Within rev-vdW-DF2, the decomposition of surface-bound CH2CH to surface-bound C2H2 and hydrogen adatom on Ru(10-11) (remark: not checked against measurements) is found to have a reaction energy with each species adsorbed separately of -0.68 eV.
Within r2SCAN+rVV10//rev-vdW-DF2, the reaction Rh(PF3)2* → Rh(PF3)* + PF3* on Si-terminated MnP-type RhSi(011) (axes b < a < c) (remark: this method puts whole depositions too far uphill) is found to have a reaction energy with each species adsorbed separately of 0.71 eV.
Within RPBE//rev-vdW-DF2, RuCl2(CO)2_ads → RuCl(CO)2_ads + Cl_ads on aluminum-terminated RuAl(100) (remark: this method puts whole depositions too far uphill) is found to have a reaction energy with each species adsorbed separately of -1.09 eV.
Within RPBE//rev-vdW-DF2, the Co–Cl bond cleavage CoCl* → Co* + Cl* on the Co/Si-terminated (100) face of CoSi (remark: this method puts whole depositions too far uphill) is found to have a reaction energy with each species adsorbed separately of 0.73 eV.